| formula | space group | case | method | bulk modulus [GPa] | measured |
|---|---|---|---|---|---|
| ScIn$_{3}$N$_{4}$ | Pm$\bar{3}$m, #221 | - | r2SCAN | 192 | - |
| SnSi4C5 | P3m1 | - | PET-MAD-S 1.6 (machine-learned potential) | 196 | - |
| CaZnO$_{2}$ | R$\bar{3}$m, #166 | - | PBEsol | 145 | - |
| Ga$_{4}$SbN$_{3}$ | P$\bar{4}$3m, #215 | - | GFN1-xTB (tight binding) | 78 | - |
| GeSb$_{2}$S$_{4}$ | R$\bar{3}$m, #166 | - | SevenNet-l3i5 (machine-learned potential) | 27 | - |
| Li3Cd | Fm-3m | on the lattice of Li3Au | PET-OMAD-S (machine-learned potential) | 44 | - |
| InGaNSb | P3m1, #156 | - | PBE | 63 | - |
| Hg$_{4}$SSe$_{2}$Te | P3m1, #156 | - | MACE-MPA-0 (machine-learned potential) | 39 | - |
| In$_{2}$AlNSb$_{2}$ | I$\bar{4}$m2, #119 | - | PET-OMAD-S (machine-learned potential) | 64 | - |
| H$_{2}$NiO$_{2}$ | P$\bar{3}$m1, #164 | - | vdW-DF-C09 | 87 | bulk modulus 88 GPa |
| Al2SeS | P-6m2 | - | MACE-MPA-0+D3(BJ) (machine-learned potential) | 38 | - |
| Ti$_{2}$N$_{2}$O | Cmc2$_{1}$, #36 | - | r2SCAN | 96 | - |
| HfSi$_{4}$C$_{5}$ | I$\bar{4}$, #82 | - | PET-MAD-S 1.6 (machine-learned potential) | 204 | - |
| Cd2SeTe | P3m1 | - | LDA | 52 | - |
| SrAl$_{2}$Ag | P4/mmm, #123 | - | PBEsol | 55 | - |
| RuNi3Si8 | P4/mmm | - | SevenNet-l3i5 (machine-learned potential) | 174 | - |
| YHfFe$_{2}$Co$_{2}$ | Imm2, #44 | - | MACE-MPA-0 (machine-learned potential) | 125 | - |
| SnSi$_{9}$ | R3m, #160 | - | PET-OMAD-S (machine-learned potential) | 80 | - |
| Pt$_{2}$PdNiSi$_{4}$ | Pm, #6 | - | MACE-MPA-0 (machine-learned potential) | 169 | - |
| Au$_{3}$Mg | Pm$\bar{3}$m, #221 | - | PET-OMat-S (machine-learned potential) | 111 | - |
| RuNiCu2 | R3m | - | MACE-MPA-0 (machine-learned potential) | 176 | - |
| CsCl-type TiRu | - | - | MACE-MPA-0 (machine-learned potential) | 232 | - |
| FeCoB2 | Amm2 | - | PET-OMat-S (machine-learned potential) | 281 | - |
| In2GaAlS6 | P-6m2 | - | PBE | 74 | - |